Simulation summary

orthorhombic Pmc2₁ MgZnO2 with W at 2.6×10²¹ cm⁻³ on 12.5% of Zn sites, long-range-ordered alloy, q = 0 dopant with periodic images, r2SCAN lattice of the undoped host, site point group m, no SOC | TASK on r2SCAN geometries (remark: not checked against measurements; the host is distorted throughout the cell; another form is close in energy, and other methods may prefer it; the valence band edge is ill-defined) | calculated first moment of the lowest majority-spin in-gap impurity band above the VBM: 1.76 eV | calculated bottom of the lowest majority-spin impurity band in the gap, above the valence band edge: 1.33 eV | calculated lowest majority-spin in-gap IB top above the VBM: 1.93 eV | electron filling of the lowest-lying majority-spin impurity band within the bandgap: 100 % | localization on W of the lowest majority-spin impurity band in the gap: 6 % | fraction on the neighbours of W of the lowest majority-spin impurity band in the gap: 3 %
tetragonal Al3Zr (zirconium trialuminide) (I4/mmm), N–vacancy complex (N_i–V_Al), Al vacancy at Wyckoff 4c, D0_23 structure | r2SCAN (remark: not checked against measurements) | formation energy relative to the most stable N site in the extreme Al-rich limit, where a native defect has zero formation energy: 1.94 eV | formation energy relative to the most stable N site in the extreme Zr-rich limit, where a native defect has zero formation energy: 0.20 eV | relative formation energy of N (most stable site = 0) at chemical potentials midway between the two limits: 0.67 eV
O diffusion along the metastable form of the coincidence interface of Mo(110) with two sheets of graphene, coincidence lattice of 16:22 surface meshes, azimuthal rotation 6.2°, graphene strained by -0.1% and -2.6% | RPBE+D4 (remark: the same calculation in r2SCAN missed its lab check; an idealized interface; its electronic state is unsure; its dispersion energy is unsure; some host atoms leave their sites in the lowest form; the clean interface may be only metastable) | segregation energy from the energetically most favorable site in bulk molybdenum (negative if exothermic): -3.92 eV
reaction of H3PO4 with GeH(SiH3)2–OH (model compound for SiGe) that cleaves the Ge–O linkage in aqueous solution, 3 added explicit waters, c(etchant) = 1 mol/L, along the associative path | ωB97M-V/SMD//B3LYP-D4 (remark: this method missed its lab check) | activation free energy at 25 °C (largest rise from the reactants or any earlier minimum): 40.9 kJ mol⁻¹ | log10 of the per-bond transition state theory rate in s⁻¹ at 25 °C in 1 M etchant: 5.6 | log k2 (Eyring, per bond, k2 in M⁻¹ s⁻¹, 25 °C, infinite dilution): 5.6